First-principles data

Formula & Symmetry & Theory & Lowest q = 0 optical phonon frequency ν$_{opt}$ (minus sign if imaginary) [cm-1] \\
\hline
MgCaTe$_2$ & No. 63 & PET-OMAD-S+D3(BJ) (machine-learned potential) & 38.65 \\